{"formula": "gaseous CF3CH2", "case": "name: 2,2,2-trifluoroethyl radical", "xc": "ωB97X-D3(BJ)", "Hirshfeld partial charge on the CH2 unit [e]": 0.07, "Hirshfeld charge of the C atom with no attached H [e]": 0.20, "partial charge per F atom (Hirshfeld) [e]": -0.09, "Hirshfeld spin population of the CH2 fragment": 0.86, "Hirshfeld spin population on the C atom not bonded to H": 0.07, "Hirshfeld spin density on each fluorine atom": 0.01}